Mo3B2 (P4/mbm), (100) surface, 6.0 Å film / PBE / surface energy 3.1 J/m²